First-principles data

compound & space group & case & functional & remark & result \\
\hline
Mn$_{4}$Al$_{13}$Si$_{4}$ & No. 119 & Fe$_{\mathrm{Mn}}$ defect, on 1 of 8 sublattice sites & r2SCAN & doubtful: the cells may be in different spin or electronic states, so their differences needn't come from the stated change & lattice constant a 7.594 Å; lattice constant c 10.74 Å; change in volume per atom 0.428 % \\
La2Rh4ZnGe3 & P-4m2 & - & r2SCAN+SOC & - & density of states within about 0.4 eV of the Fermi level 0.579 states/eV per atom \\
Pt$_{2}$CuIn$_{4}$ & No. 166 & - & BEEF-vdW & doubtful: it includes the strain energy of another functional's geometry & formation energy -0.26 eV/atom \\
L12 FePd$_{3}$ & - & Si$_{\mathrm{Pd}}$ defect, on 1 of 24 sublattice sites & r2SCAN & doubtful: it includes the strain energy of another functional's geometry & substitution energy -0.77 eV \\
(11$\bar{2}$0) Ba$_{6}$IrPt surface & No. 148 & 11.4 Å thick film & r2SCAN & - & density of states within about 0.2 eV of the Fermi level 0.946 states/eV per atom \\
(1 1 0) TiIrZnGa surface & No. 216 & 8.6 Å thick film & MS-PBEl & - & work function 4.39 eV \\
YbMn$_{2}$Ge$_{2}$ & No. 139 & V$_{\mathrm{Yb}}$[0] defect, 25 atoms/cell & r2SCAN & 4f moments left out & density of states within about 0.4 eV of the Fermi level 0.522 states/eV per atom; spin polarisation near the Fermi level -28.13 %; net spin moment of the cell 24.69 μB; largest spin moment on one atom 2.800 μB \\
(0 1 0) ordered Cd$_{0.5}$Zn$_{0.5}$O surface & No. 33 & 6.9 Å thick film & HSEsol & - & ionization potential 6.68 eV \\
AgCuAsO4 & I-4 & Pb substituting for Ag, 1 in 4 & AM05 & - & net spin moment of the cell 2.938 μB; largest spin moment on one atom 0.434 μB \\
HfPd$_{2}$Au & No. 123 & Hf$_{\mathrm{Au}}$[0] defect, 32-atom cell, μ$_{i}$ = μ$_{i}$(pure element) & r2SCAN+SOC & doubtful: it includes the strain energy of another functional's geometry & formation energy 0.63 eV \\
MgFe$_{3}$C & No. 221 & - & SevenNet-0 (machine-learned potential) & - & longitudinal speed of sound in a polycrystal 6.595 km/s; transverse speed of sound in a polycrystal 3.375 km/s; elastic Debye temperature 505.0 K \\
MgCdZnS3 & Cm & Ga substituting for Cd, 16.7% Ga & r2SCAN+D3(BJ)-ATM & doubtful: the moment doesn't fit the electron count, so bands are partly filled on this k-mesh & net spin moment of the cell 0.889 μB; largest spin moment on one atom 0.240 μB \\
In4PAsSb2 & P-4m2 & Sn substituting for Sb, 1 in 8 & HSE06 & doubtful & net spin moment of the cell 1 μB \\
(11$\bar{2}$0) PbSn$_{2}$Se$_{2}$Te surface & No. 156 & 8.6 Å thick film & PBEsol & - & surface energy 0.32 J/m2 \\
MgPb$_{6}$S$_{7}$ & No. 2 & Li$_{\mathrm{i}}$[0] defect, 28-atom cell, μ$_{i}$ = μ$_{i}$(pure element) & r2SCAN & - & formation energy -0.07 eV \\
NbMo3S3Se5 & Cm & neutral Mo vacancy (next to 2 S and 4 Se), 24-atom cell & LDA & - & density of states within about 0.4 eV of the Fermi level 0.504 states/eV per atom \\